CsPbSe3 (P-1) by rSCAN (remark: doubtful: it includes the strain energy of another functional's geometry) => formation energy per atom -0.65 eV per atom
Sr4N2HCl (R-3m) by PBEsol => formation energy per atom -1.11 eV per atom
W6IrNi (Pm-3) by MACE-MPA-0 (machine-learned potential) => formation energy per atom 0.02 eV per atom
MgAgZn2 (P4/mmm) by HSE06 => formation energy per atom -0.07 eV per atom
K2TeCl4 (I4/mmm) by rSCAN => formation energy per atom -1.52 eV per atom
LaPt3Zn2 (P6/mmm) by PBEsol => formation energy per atom -0.82 eV per atom
Mg3Cu2In (P4/mmm) by SG4 => formation energy per atom -0.06 eV per atom
CN (Pnnm) by PET-OMat-S (machine-learned potential) => formation energy per atom 0.30 eV per atom
BeHg3S4 (P-43m) by WC (remark: doubtful: it includes the strain energy of another functional's geometry) => formation energy per atom -0.37 eV per atom
MgCdHg2Te4 (P-42m) by PBEsol => formation energy per atom -0.37 eV per atom
scheelite-type BaWO4 (I41/a) by HSE06 => formation energy per atom -2.70 eV per atom; vs experimental value: formation enthalpy = -402 kcal/mol (298 K)
VIr3 (P63/mmc) by PET-OMat-S (machine-learned potential) => formation energy per atom -0.52 eV per atom
CdHg4Se5 (I-4) by LDA (remark: doubtful: it includes the strain energy of another functional's geometry) => formation energy per atom -0.27 eV per atom
Ca2Ir2GaSi (P4mm) by PBEsol => formation energy per atom -0.72 eV per atom
AlScN2 (C2/m) by PBEsol => formation energy per atom -1.58 eV per atom
LaYSc2Au4Ga4 (C2/m) by LDA (remark: doubtful: it includes the strain energy of another functional's geometry) => formation energy per atom -0.82 eV per atom
LiYAuGa (F-43m) by HSE06 => formation energy per atom -0.59 eV per atom
Ga5N2As3 (I-4m2) by LDA (remark: doubtful: it includes the strain energy of another functional's geometry) => formation energy per atom -0.25 eV per atom
HgZnSi2Bi4 (I-4) by PBEsol+D3(BJ) (remark: doubtful: it includes the strain energy of another functional's geometry) => formation energy per atom 0.35 eV per atom
Rb2MgI2Cl2 (I4/mmm) by r2SCAN+D3(BJ)-ATM => formation energy per atom -1.91 eV per atom
Ta2CuAs4 (P-4m2) by HSE06 (remark: doubtful: it includes the strain energy of another functional's geometry) => formation energy per atom -0.17 eV per atom
In4Al2As3Sb3 (P3m1) by r2SCAN+SOC => formation energy per atom -0.30 eV per atom
SrYCuS3 (Cmcm) by PBEsol => formation energy per atom -1.77 eV per atom
SrGe4O9 (C2) by BLYP+D3(BJ) => formation energy per atom -1.99 eV per atom
ScAgAl (Amm2) by r²SCAN (remark: doubtful: the cell's symmetry or starting geometry may have kept it from a lower structure) => formation energy per atom -0.40 eV per atom
Ba2Pb2SbSe2Br (I4/mmm) by HSE06 => formation energy per atom -1.21 eV per atom
LiLaRhSb (F-43m) by PET-OMAD-S (machine-learned potential) => formation energy per atom -0.78 eV per atom
ZnMn4S2Te3 (R3m) by LDA => formation energy per atom 0.02 eV per atom
CsLi2Au3Br6 (C2/m) by PBEsol => formation energy per atom -0.88 eV per atom
Mg2CuSn (P4/mmm) by PBEsol => formation energy per atom -0.09 eV per atom
Ba4SrTe5 (I4/mmm) by HSE06 => formation energy per atom -2.02 eV per atom
Na2In3Br5 (C2/m) by BLYP => formation energy per atom -1.40 eV per atom